Simulation summary

Formula  Symmetry  Method  Remark  Energy per atom referenced to the P42/m structure [meV per atom]
PtO (platinum(II) oxide)  F-43m, cubic  HSE06  doubtful: it includes the strain energy of another functional's geometry  1234